First-principles data

LDA (VWN) predicts that a (001) film of Au2SnBi (about 8 Å thick ({10-10} on the underlying hexagonal axes), with In for the outermost Bi) has a calculated band gap of 0.00 eV.
optPBE-vdW gives a (100)-oriented surface of SrCuIn3 (space group I4mm) (film 6.7 angstroms in thickness) a calculated band gap of 0.00 eV.